Computed values

According to PBE+D3(BJ), trigonal In₄TeSeS₂ (P3m1) (P3m1 order with 25% unlike pairs) has a lattice constant a of 4.031 Å, a lattice constant c of 16.66 Å, a density of 5.170 g/cm³ and a mean distance to the nearest neighbour of 2.650 Å. According to r2SCAN meta-GGA, cubic Sn₂ScTaO₆ (Fm-3m) (at 10 GPa) has a lattice constant a of 7.977 Å, a density of 7.318 g/cm³, a mean distance to the nearest neighbour of 2.136 Å, a shortest distance from O to its first shell of neighbours of 1.955 Å, a longest distance from O to its first shell of neighbours of 2.033 Å and a change in volume of -5.035 %. At the DFT (PBEsol) level, NaLaMoO5 (P4/nmm) (at 3 GPa) shows a lattice constant a of 5.634 Å, a lattice constant c of 7.286 Å, a density of 4.852 g/cm³, a mean distance to the nearest neighbour of 2.034 Å and a mean distance from the Na site to its 4 nearest neighbours of 2.818 Å. When unstrained Cu (cubic, Fm-3m) is measured, the density is 8.96 g/cm³ (298 K). According to DFT (PBEsol), hcp Cu (P63/mmc) (-1.2% biaxial strain in the (11-20) plane) has a lattice constant a of 2.509 Å, a lattice constant c of 4.069 Å, a density of 9.397 g/cm³, a mean distance to the nearest neighbour of 2.500 Å, a shortest distance from Cu to its first shell of neighbours of 2.500 Å and a longest distance from Cu to its first shell of neighbours of 2.555 Å. According to DFT (PBEsol), monoclinic Zn₄Te₃S (Cm) (+3% uniaxial strain along [010]) has a lattice constant a of 15.33 Å, a lattice constant b of 4.293 Å, a lattice constant c of 7.107 Å, a density of 5.411 g/cm³, a mean distance to the nearest neighbour of 2.486 Å and a shortest distance from S to its first shell of neighbours of 2.363 Å. When IrSn2 (fluorite type, Fm-3m) at ambient pressure is measured, a = 6.338 Å. At the DFT (PBEsol) level, cubic IrSn₂ (Fm-3m) (at 2 GPa) shows a lattice constant a of 6.306 Å, a density of 11.38 g/cm³, a mean distance to the nearest neighbour of 2.731 Å, a shortest distance from Ir to its first shell of neighbours of 2.731 Å, a longest distance from Ir to its first shell of neighbours of 2.731 Å and a change in volume of -1.459 %. According to rev-vdW-DF2, orthorhombic Sn₆SSe₅ (Amm2) (-2% biaxial strain in the (001) plane) has a lattice constant a of 12.50 Å, a lattice constant b of 4.147 Å, a lattice constant c of 11.83 Å, a density of 6.172 g/cm³, a mean distance to the nearest neighbour of 2.740 Å and a shortest distance from Sn to its first shell of neighbours of 2.626 Å. At the DFT (PBEsol) level, monoclinic NbTi₃O₈ (C2/m) shows a lattice constant a of 9.314 Å, a lattice constant b of 5.925 Å, a lattice constant c of 4.657 Å, a density of 4.711 g/cm³, a mean distance to the nearest neighbour of 1.966 Å and a β of the conventional cell of 90.45 °.